{"formula": "gaseous Ru(dmbd)(CO)", "case": "name: carbonyl(2,3-dimethylbutadiene)ruthenium", "xc": "ωB97M-V//ωB97X-D3(BJ)", "Ru 4d share of the extra electron's orbital in the relaxed anion [%]": 52, "C 2p share of the extra electron's orbital in the relaxed anion [%]": 33, "O 2p share of the extra electron's orbital in the relaxed anion [%]": 4, "share of the extra electron's orbital in the relaxed anion that lies outside the free atoms' occupied shells [%]": 6, "root-mean-square radius of the extra electron's orbital in the relaxed anion [Å]": 1.9}
{"formula": "gaseous Ru(CO)(CNMe)", "case": "name: carbonyl(methyl isocyanide)ruthenium", "xc": "ωB97M-V//ωB97X-D3(BJ)", "Ru 4d share of the extra electron's orbital in the relaxed anion [%]": 49, "C 2p share of the extra electron's orbital in the relaxed anion [%]": 23, "C 2s share of the extra electron's orbital in the relaxed anion [%]": 8, "share of the extra electron's orbital in the relaxed anion that lies outside the free atoms' occupied shells [%]": 8, "root-mean-square radius of the extra electron's orbital in the relaxed anion [Å]": 1.9}
{"formula": "gaseous Ru(CO)3(PH3)", "case": "name: tricarbonyl(phosphine)ruthenium", "xc": "ωB97M-V//ωB97X-D3(BJ)", "Ru 4d share of the extra electron's orbital in the relaxed anion [%]": 36, "C 2p share of the extra electron's orbital in the relaxed anion [%]": 23, "C 2s share of the extra electron's orbital in the relaxed anion [%]": 11, "O 2p share of the extra electron's orbital in the relaxed anion [%]": 10, "H 1s share of the extra electron's orbital in the relaxed anion [%]": 4, "share of the extra electron's orbital in the relaxed anion that lies outside the free atoms' occupied shells [%]": 9}
{"formula": "gaseous RuCl4", "case": "name: ruthenium tetrachloride", "xc": "ωB97M-V//ωB97X-D3(BJ)", "Ru 4d share of the extra electron's orbital in the relaxed anion [%]": 83, "Ru 5s share of the extra electron's orbital in the relaxed anion [%]": 10, "Cl 3p share of the extra electron's orbital in the relaxed anion [%]": 6, "root-mean-square radius of the extra electron's orbital in the relaxed anion [Å]": 1.2}
{"formula": "gaseous RuCl3(OH)", "case": "name: trichloro(hydroxo)ruthenium", "xc": "ωB97M-V//ωB97X-D3(BJ)", "Ru 4d share of the extra electron's orbital in the relaxed anion [%]": 81, "Ru 5s share of the extra electron's orbital in the relaxed anion [%]": 10, "Cl 3p share of the extra electron's orbital in the relaxed anion [%]": 6, "root-mean-square radius of the extra electron's orbital in the relaxed anion [Å]": 1.2}
{"formula": "gaseous RuHF3", "case": "name: trifluorohydridoruthenium", "xc": "ωB97M-V//ωB97X-D3(BJ)", "Ru 4d share of the extra electron's orbital in the relaxed anion [%]": 81, "Ru 5s share of the extra electron's orbital in the relaxed anion [%]": 11, "F 2p share of the extra electron's orbital in the relaxed anion [%]": 6, "root-mean-square radius of the extra electron's orbital in the relaxed anion [Å]": 1.2}
{"formula": "gaseous Ru(EtCp)(CO)", "case": "name: carbonyl(ethylcyclopentadienyl)ruthenium", "xc": "ωB97M-V//ωB97X-D3(BJ)", "Ru 4d share of the extra electron's orbital in the relaxed anion [%]": 34, "Ru 5s share of the extra electron's orbital in the relaxed anion [%]": 33, "C 2p share of the extra electron's orbital in the relaxed anion [%]": 23, "share of the extra electron's orbital in the relaxed anion that lies outside the free atoms' occupied shells [%]": 5, "root-mean-square radius of the extra electron's orbital in the relaxed anion [Å]": 2.0}
{"formula": "gaseous RuOBr", "case": "name: bromooxoruthenium", "xc": "ωB97M-V//ωB97X-D3(BJ)", "Ru 4d share of the extra electron's orbital in the relaxed anion [%]": 38, "Ru 5s share of the extra electron's orbital in the relaxed anion [%]": 38, "O 2p share of the extra electron's orbital in the relaxed anion [%]": 20, "root-mean-square radius of the extra electron's orbital in the relaxed anion [Å]": 1.6}
{"formula": "gaseous Ru(PF3)3", "case": "name: tris(trifluorophosphine)ruthenium", "xc": "ωB97M-V//ωB97X-D3(BJ)", "Ru 4d share of the extra electron's orbital in the relaxed anion [%]": 48, "P 3p share of the extra electron's orbital in the relaxed anion [%]": 20, "P 3s share of the extra electron's orbital in the relaxed anion [%]": 15, "F 2p share of the extra electron's orbital in the relaxed anion [%]": 7, "share of the extra electron's orbital in the relaxed anion that lies outside the free atoms' occupied shells [%]": 8, "root-mean-square radius of the extra electron's orbital in the relaxed anion [Å]": 1.8}
{"formula": "gaseous RuCl2(OH)", "case": "name: dichloro(hydroxo)ruthenium", "xc": "ωB97M-V//ωB97X-D3(BJ)", "Ru 4d share of the extra electron's orbital in the relaxed anion [%]": 51, "Cl 3p share of the extra electron's orbital in the relaxed anion [%]": 26, "O 2p share of the extra electron's orbital in the relaxed anion [%]": 20, "root-mean-square radius of the extra electron's orbital in the relaxed anion [Å]": 1.8}
{"formula": "gaseous Ru(PF3)4", "case": "name: tetrakis(trifluorophosphine)ruthenium", "xc": "ωB97M-V//ωB97X-D3(BJ)", "Ru 4d share of the extra electron's orbital in the relaxed anion [%]": 39, "P 3p share of the extra electron's orbital in the relaxed anion [%]": 26, "P 3s share of the extra electron's orbital in the relaxed anion [%]": 13, "F 2p share of the extra electron's orbital in the relaxed anion [%]": 9, "share of the extra electron's orbital in the relaxed anion that lies outside the free atoms' occupied shells [%]": 8, "root-mean-square radius of the extra electron's orbital in the relaxed anion [Å]": 1.9}
{"formula": "gaseous Ru(C4H6)(CO)", "case": "name: (butadiene)(carbonyl)ruthenium", "xc": "ωB97M-V//ωB97X-D3(BJ)", "Ru 4d share of the extra electron's orbital in the relaxed anion [%]": 55, "C 2p share of the extra electron's orbital in the relaxed anion [%]": 33, "O 2p share of the extra electron's orbital in the relaxed anion [%]": 4, "share of the extra electron's orbital in the relaxed anion that lies outside the free atoms' occupied shells [%]": 5, "root-mean-square radius of the extra electron's orbital in the relaxed anion [Å]": 1.9}
{"formula": "gaseous Ru(O)H", "case": "name: hydridooxoruthenium", "xc": "ωB97M-V//ωB97X-D3(BJ)", "remark": "a ground state's spin is unsure", "Ru 4d share of the extra electron's orbital in the relaxed anion [%]": 55, "Ru 5s share of the extra electron's orbital in the relaxed anion [%]": 38, "root-mean-square radius of the extra electron's orbital in the relaxed anion [Å]": 1.7}